When the Co interstitial (Coᵢ) in m-hafnium oxide (charge +2, spin 1/2, about Ci symmetry, nucleus: Hf with 7 O at 2.05 to 2.23 Å and 1 Co at 2.53 Å, 2.53 Å from the atom with the most spin, mean of 2 alike) is calculated with DFT-HSE06 (remark: hardly checked against measurements for such a metal; the isotropic part lacks core polarization), the ¹⁷⁷Hf Fermi contact hyperfine interaction is -0.56 MHz and the ¹⁷⁷Hf anisotropic hyperfine parameter b (A∥ = a + 2b) is 0.28 MHz.